- ZrAuTl in #216, type: ZrBeSi: a second structure type calculated KS band gap (ZrBeSi prototype structure) 0.00 eV
- Al2IrO6 in #136: r²SCAN atomic volume 9.5 Å^3/atom
- NaSrNbVO6 in #4: r²SCAN largest atomic magnetic moment 0.66 μ_B, magnetisation μ0M 0.00 T, energy by which FM order is favored over the best competing order -30 meV per magnetic atom
- Ti2TaVN6 in #115: r²SCAN formation energy -1.31 eV/atom
- AlPS4 (aluminum thiophosphate) in #82: diffusion Monte Carlo on cohesion (with LDA's fixed nodes, against r²SCAN) DMC correction to the cohesive energy 0.01 eV/atom
- MgCdZn2O4 in #121: r²SCAN atomic volume 12.8 Å^3/atom
- Ag2TaSbO6 (001) in #12: r²SCAN specific surface energy 0.64 J m⁻²
- Mg3Mo in #129: r²SCAN formation energy 0.04 eV/atom
- BaSrLaMnSiHF4 in #160: r²SCAN net spin moment 0.00 μ_B/atom
- RuO3 (ruthenium trioxide) in #14: r²SCAN+rVV10 (remark: the magnetic order is undecided) largest atomic magnetic moment 0.06 μ_B, magnetisation μ0M 0.02 T, absolute value of the spin polarization at EF 10 %
- rock-salt YAs in Fm-3m: PBEsol incompressibility 83 GPa
- Li7Mn9Rh7O32 in #1: r²SCAN+U incompressibility 131 GPa
- CaLuV2O6 in #4: r²SCAN+U formation energy -3.11 eV/atom
- FeGa3O6 in #160: r²SCAN+rVV10 largest atomic magnetic moment 3.48 μ_B, magnetisation μ0M 0.00 T, energy by which FM order is favored over the best competing order -411 meV per magnetic atom
- Zn2Sc2O5 in Cc: r²SCAN net spin moment 0.00 μ_B/atom
- MgZrN2 in #166: HSE06 calculated energy gap 2.04 eV